{"compound": "Al9Pd2Ba", "space_group": "P6/mmm", "system": "nickel substituting for palladium, 1 in 4", "method": "r²SCAN", "a-axis length [Å]": 8.078, "length of lattice vector c [Å]": 4.048, "mean dopant–neighbour distance over the 3 closest atoms [Å]": 2.275, "relative change in mean atomic volume [%]": -2.042}
{"compound": "GaZn2LaGe", "space_group": "Imm2", "method": "r²SCAN", "average volume per atom [Å³ per atom]": 19.6}
{"compound": "ZnAlNO", "space_group": "Pca21", "system": "(100) surface, 11.0 Å film", "method": "HSEsol", "electron affinity (EA) [eV]": 3.29}
{"compound": "Sn6PdBa2", "space_group": "P-3m1", "system": "(10-10) surface, 5.9 Å film", "method": "PET-OMAD-S (machine-learned potential)", "γ_surf [J/m2]": 0.40}
{"compound": "CaLa2ZrO6", "space_group": "R-3", "method": "PBEsol", "Debye temperature ΘD from the average sound velocity [K]": 423.5}
{"compound": "ScYCSe", "space_group": "P6_3mc", "system": "(11-20) surface, 3.6 Å film", "method": "r²SCAN", "mean nearest-neighbour distance [Å]": 2.289, "film thickness (nucleus to nucleus) [Å]": 2.531, "smallest interatomic separation [Å]": 2.090}
{"compound": "CoFe5", "space_group": "P4/mmm", "method": "PBEsol+DMFT", "largest lasting magnetic moment of any d shell in the paramagnetic regime [μB]": 1.975, "instantaneous d-shell moment (maximum over sites) [μB]": 2.432}
{"compound": "Rh2NbTa5", "space_group": "P-4m2", "method": "HISS", "DOS near EF (about ±0.4 eV) [states/eV per atom]": 0.427}